Simulation summary

Task: estimate the PBEsol+SOC result for calcium manganese fluoride (CaMnF6) [P312].
Answer: total magnetic moment per atom 0.37 μB/atom

Q: What does r²SCAN+rVV10 give for Mn2AlB2 MAB phase [Cmmm] (+1.2% biaxial strain in the (001) plane)?
A: The total magnetic moment per atom is 0.20 μB/atom.